{"formula": "oxygen adsorbed on Co(0001) with a subsurface Ni layer", "xc": "the mean of r2SCAN and BEEF-vdW", "oxygen adsorption energy (θ = 1/4 ML) [eV]": -2.71, "change in surface work function upon adsorption of 1/4 ML [eV]": 0.53, "energy of interchanging the first and second layers of the O-covered surface [eV per atom]": 0.12}
{"formula": "molybdenum Σ = 3 (112) boundary with one compressed-site vacancy per 2-fold supercell", "xc": "LDA (SIESTA, on a learned potential's structure, basis: double-ζ polarised, mesh ang: 28, reach ang: 12, transmission mesh ang: 130)", "GB resistance-area product (RA) [fΩ m²]": 0.831}
{"formula": "B for Si in the film (site 1, with 1 Ni and 3 Si as neighbours) at a contact of amorphous Ni0.50Si0.50 on Si, sample 3", "xc": "r²SCAN", "ΔV on dopant incorporation [Å^3]": -8.45, "energy retained once the dopant has been removed [eV]": 0.00090, "magnitude of the irreversible volume change left after dopant removal [Å^3]": 0.040}
{"formula": "P hopping along O-Si⁴⁺-O in amorphous SiO2, model A (around 79: Si-O-Si 137° and 138°)", "xc": "HSE06 (VASP, on relaxed structures, mesh: 1, relaxer: hse06, test path: True)", "migration energy [eV]": 1.51}
{"formula": "chemisorbed O on 1 ML Mo/Rh(111)", "xc": "the mean of r2SCAN and BEEF-vdW", "remark": "a layer is far from its own lattice", "oxygen adsorption energy (θ = 1/4 ML) [eV]": -4.10, "differential O adsorption energy from 1/4 to 1/2 ML [eV]": -4.07, "energy of interchanging the first and second layers of the O-covered surface [eV per atom]": 0.58}
{"formula": "O/Re(0001) at -2% strain", "xc": "r2SCAN (VASP, free layers: 2, k points: 12, layers: 4)", "oxygen adsorption energy (θ = 1/4 ML) [eV]": -3.56, "differential O adsorption energy from 1/4 to 1/2 ML [eV]": -3.44}
{"formula": "Σ3(112) grain boundary in W with F at interstitial site 1, Si at interstitial site 3 and substitutional S at the compressed site, in a 3-fold supercell", "xc": "r2SCAN (our DFT code, on a learned potential's structure, mesh ang: 32)", "segregation energy per defect [eV]": -0.21}
{"formula": "B_Si defect coordinated to 2 Ge and 2 Si at site 2 in plane 4 of Si0.5Ge0.5/a-Ti0.62(Si,Ge)0.38 junction sample 1", "xc": "r2SCAN (our DFT code, on VASP's structure)", "segregation energy ΔE_seg vs. bulk [eV]": -0.11, "ΔSBH for electrons [eV]": 0.680}
{"formula": "oxygen adsorbed on a single atomic layer of zinc on osmium (0001) subjected to +3% strain", "xc": "the mean of r2SCAN and BEEF-vdW", "oxygen adsorption energy (θ = 1/4 ML) [eV]": -2.13, "vertical vibrational frequency of oxygen at a coverage of 1/4 monolayer [cm⁻¹]": 380, "energy of interchanging the first and second layers of the O-covered surface [eV per atom]": 1.0}
{"formula": "oxygen adsorbed on a single atomic layer of cobalt on copper (111) subjected to -0.4% strain", "xc": "r2SCAN (our DFT code, four layers)", "oxygen adsorption energy (θ = 1/4 ML) [eV]": -3.17}
{"formula": "Si⁴⁺–O–Si⁴⁺ diffusion path of gallium across site 47 (Si–O–Si = 167°) in a-SiO2 in the presence of an O vacancy", "xc": "HSE06 (VASP, on relaxed structures, arrangements: 3, mesh: 1, relaxer: hse06, spin orbit: False)", "site energy difference (final site minus initial site) [eV]": -0.140}
{"formula": "oxygen on Pd_ML/Pt(111) exposed to 100 L O2 at 300 K", "xc": "r2SCAN (VASP)", "adsorption energy E_ads of the final O adatoms [eV]": -1.45, "mean adsorption energy of oxygen [eV]": -1.46}